Q: What does r²SCAN give for F diffusion along the coincidence interface of Cu(111) with N-terminated TiN(111) (matched at 4:3 surface cells, rotated by 30°, TiN strained by -2.4% and -2.4%) (remark: this method missed its lab check; an idealized interface)?
A: The E_m(F_Cu–V_Cu) along [-101] is 0.62 eV and the E_m(F_Cu–V_Cu) along [1-21] is 0.62 eV.